Simulation summary

| crystal | case | theory | remark | ¹⁷O QCC (C_Q) [MHz] | η_Q |
|---|---|---|---|---|---|
| low-density amorphous structure of InGaZnO4 at 4.75 grams per cubic centimetre | O atom (bonded to 2 Ga and 1 Zn at 1.83 to 1.99 Å) (the lower in coupling of 2 such), defect-free, melt-quenched sample 4 | r²SCAN | such values missed their lab check; a learned potential made the glass; the sign means little, as η is near 1 | 4.11 | 0.98 |